DFT results

crystal  method  result
formation of Ta(SiHClF)F4 from TaF5 and SiHCl via gas-phase insertion  ωB97X-D3(BJ)  r(Ta–F) of the reacting bond in the first reactant 1.85 Å; Ta-F Mayer BO (reacting bond, reactant 1) 1.07; Hirshfeld partial charge on the Ta atom of the first reactant 1.04 e
gas-phase formation of TaCl2F3 and CH4 from Ta(CH3)Cl2F2 and HF by protonolysis  ωB97X-D3(BJ)  newly formed Ta–F bond distance in product 1 1.88 Å; Mayer bond order (MBO) of the newly formed Ta–F bond in the first product 1.05; first product's Hirshfeld charge on tantalum 0.83 e; length of the new hydrogen–carbon bond in the second reaction product 1.10 Å; Mayer bond order of the new H-C bond in the second product 1.00